compound; case; method; remark; electron affinity (from the bulk band edge, polarization's positive face) [eV]; electron affinity (from the bulk band edge, polarization's negative face) [eV]
substrate-free ZrO2 film with a thickness of 8 cation layers, cut parallel to the (011) plane of the polar Pca21 crystal; polar axis c, with 3 H2O taken up on each face per 38 Å² cell; r²SCAN+rVV10; "not checked against measurements; sensitive to the arrangement of H; the k-mesh can miss a band edge"; 1.28; 3.34